Computed values

When TaWMoN₃ (space group R3) is calculated with DFT (PBEsol), the formation energy is -0.74 eV/atom. When CdPbSeTe (space group P3m1) is calculated with DFT-LDA, the calculated E_gap is 0.66 eV.